Calculated properties

At the r2SCAN+rVV10 level, strontium dialuminate (SrAl4O7) (space group C2/c) (partner: Ag(111), face: (1 1 0)) shows a work of adhesion to Ag(111) by r2SCAN+rVV10 of 1.03 J/m², a wetting ratio with Ag(111) by r2SCAN+rVV10 of 0.44 and an energy of the interface with Ag(111) by r2SCAN+rVV10 of 1.82 J/m².